Hf3ZrC2 (space group R-3m) was studied in r²SCAN, where its modulus of elasticity in shear equals 79 GPa and its modulus of elasticity equals 201 GPa.

ZnCrP2O7 (space group P-1) was studied in r2SCAN+U, where its modulus of elasticity in shear equals 52 GPa and its modulus of elasticity equals 136 GPa.

LiCa2Ge3 (space group Pnnm) was studied in r²SCAN, where its modulus of elasticity in shear equals 36 GPa and its modulus of elasticity equals 87 GPa.

Within r2SCAN+rVV10, Li2Co3NbO8 (space group P6_3mc) is found to have a modulus of elasticity in shear of 82 GPa and a modulus of elasticity of 215 GPa.

W2Mo3Si3 (space group Ibam) was studied in r²SCAN, where its modulus of elasticity in shear equals 135 GPa and its modulus of elasticity equals 346 GPa.

Within r2SCAN+rVV10, MgCl6 (space group C2/m) is found to have a modulus of elasticity in shear of 8 GPa and a modulus of elasticity of 21 GPa.

Ba6Al2O8(O2) (space group I4/m) was studied in r²SCAN, where its modulus of elasticity in shear equals 16 GPa and its modulus of elasticity equals 44 GPa.

Th2Zr3Ge4 (space group Pnma) was studied in r²SCAN, where its modulus of elasticity in shear equals 70 GPa and its modulus of elasticity equals 175 GPa.

Within r²SCAN, Gd2RuCd (space group Fm-3m) is found to have a modulus of elasticity in shear of 22 GPa and a modulus of elasticity of 61 GPa.

Within r²SCAN, DyAg4Cd (space group F-43m) is found to have a modulus of elasticity in shear of 37 GPa and a modulus of elasticity of 97 GPa.

Within r²SCAN, Cd5OS4 (space group I-4) is found to have a modulus of elasticity in shear of 17 GPa and a modulus of elasticity of 47 GPa.

double perovskite Mn2FeReO6 was studied in r2SCAN+U, where its modulus of elasticity in shear equals 61 GPa and its modulus of elasticity equals 162 GPa.